Simulation summary

TASK on r2SCAN geometries predicts that 3C-SiC (space group F-43m) with 1.56% of the C atoms replaced by Ga (7.6×10²⁰ cm⁻³) (periodic dopants in the neutral charge state, lattice vectors of the r2SCAN-relaxed undoped host, spin-orbit effects omitted) (remark: not checked against measurements) has a computed mean energy of the minority-spin Ga p level in the gap (above the valence band edge) of 1.25 eV, a computed bottom of the minority-spin Ga p level in the gap (above the valence band edge) of 0.88 eV, a computed top of the minority-spin Ga p level in the gap (above the valence band edge) of 1.51 eV, a filling of the minority-spin Ga p level in the gap of 67 % and a share on Ga of the minority-spin Ga p level in the gap of 31 %.